Calculated properties

[PET-OMat-S (machine-learned potential)] Sn3Si5 (P3m1): shear modulus (Hill average) = 28.74 GPa, Young's modulus (Hill average) = 73.81 GPa, elastic constant C11 = 91.49 GPa, elastic constant C12 = 36.27 GPa, elastic constant C13 = 35.97 GPa, elastic constant C33 = 116.5 GPa
[PET-OMat-S (machine-learned potential)] cubic Ag4ReEr (F-43m, cubic): shear modulus (Hill average) = 33.30 GPa, Young's modulus (Hill average) = 90.05 GPa, elastic constant C11 = 139.7 GPa, elastic constant C12 = 82.17 GPa, elastic constant C44 = 36.71 GPa
[DFT (PBEsol)] rhombohedral NaAsS2 (R-3m, rhombohedral), at 4.5 GPa: shear modulus (Hill average) = 41.99 GPa, Young's modulus (Hill average) = 105.8 GPa, elastic constant C11 = 144.7 GPa, elastic constant C12 = 38.93 GPa, elastic constant C13 = 48.19 GPa
[EAM (force field)] TiWCo4 (F-43m): shear modulus (Hill average) = 75.80 GPa, Young's modulus (Hill average) = 201.2 GPa, elastic constant C11 = 273.3 GPa, elastic constant C12 = 154.1 GPa, elastic constant C44 = 89.05 GPa
[MACE-MPA-0 (machine-learned potential)] monoclinic Ni3Pt3Fe2 (C2/m, monoclinic): shear modulus (Hill average) = 74.46 GPa, Young's modulus (Hill average) = 199.4 GPa, Poisson's ratio (Hill average) = 0.339, longitudinal speed of sound in a polycrystal = 4.731 km/s, transverse speed of sound in a polycrystal = 2.334 km/s, elastic Debye temperature = 329.6 K
[vdW-DF-cx] stannite SnZnCu2S4: shear modulus (Hill average) = 28.27 GPa, Young's modulus (Hill average) = 75.88 GPa, elastic constant C11 = 102.2 GPa, elastic constant C12 = 70.35 GPa, elastic constant C13 = 68.31 GPa, elastic constant C33 = 102.8 GPa
[Stillinger-Weber (force field)] monoclinic Zn3Cd3S5Se (Cm, monoclinic): shear modulus (Hill average) = 36.79 GPa, Young's modulus (Hill average) = 93.97 GPa
[DFT (r2SCAN)] orthorhombic NbTaP2 (Imm2, orthorhombic): shear modulus (Hill average) = 112.5 GPa, Young's modulus (Hill average) = 285.2 GPa, Poisson's ratio (Hill average) = 0.267, longitudinal speed of sound in a polycrystal = 6.348 km/s, transverse speed of sound in a polycrystal = 3.577 km/s, elastic Debye temperature = 471.6 K
[PET-OMat-S (machine-learned potential)] hexagonal TaNbN2 (P-6m2, hexagonal): shear modulus (Hill average) = 218.0 GPa, Young's modulus (Hill average) = 536.4 GPa, elastic constant C11 = 615.6 GPa, elastic constant C12 = 192.0 GPa, elastic constant C13 = 151.7 GPa, elastic constant C33 = 770.8 GPa
[DFT (PBE)] zinc-blende SnGe: shear modulus (Hill average) = 28.98 GPa, Young's modulus (Hill average) = 71.84 GPa, elastic constant C11 = 74.01 GPa, elastic constant C12 = 31.96 GPa, elastic constant C44 = 35.92 GPa, Poisson's ratio (Hill average) = 0.240
[PET-OMAD-S (machine-learned potential)] orthorhombic Nb3TaSb4 (Pmm2, orthorhombic): shear modulus (Hill average) = 63.49 GPa, Young's modulus (Hill average) = 164.9 GPa, Poisson's ratio (Hill average) = 0.298, longitudinal speed of sound in a polycrystal = 4.829 km/s, transverse speed of sound in a polycrystal = 2.589 km/s, elastic Debye temperature = 313.3 K
[Stillinger-Weber (force field)] trigonal Zn3HgS3Se (P3m1, trigonal): shear modulus (Hill average) = 25.19 GPa, Young's modulus (Hill average) = 68.24 GPa, elastic constant C11 = 108.7 GPa, elastic constant C12 = 59.74 GPa, elastic constant C13 = 61.07 GPa, elastic constant C33 = 125.7 GPa